DFT results

formula & case & theory & remark & result \\
\hline
SiH2(NEt2)2 adsorbed on fluorinated β-Ga2O3(010), with 2.9 terminal F and 8.7 bridging F per nm² & undissociated, 0.49 molecules/nm² & r²SCAN+rVV10 & the surface is metastable, as it has a lower form & shortest bond length between an N atom of the adsorbate and an Ga atom of the surface 2.03 Å; shortest bond length between an Si atom of the adsorbate and an F atom of the surface 1.78 Å; largest change in Si-N bond length on adsorption 0.209 Å; largest change in C-N bond length on adsorption 0.064 Å; largest change in Si-H bond length on adsorption -0.021 Å \\
SiH3(NiPr2) adsorbed on bare GaN(10-10) & coverage 1.01 per nm², intact & r²SCAN+rVV10 & at best metastable, as a reacted form is lower in r2SCAN+rVV10 & shortest bond length between an N atom of the adsorbate and an Ga atom of the surface 2.29 Å; largest change in Si-N bond length on adsorption 0.073 Å; largest change in C-N bond length on adsorption 0.059 Å; largest change in Si-H bond length on adsorption -0.021 Å \\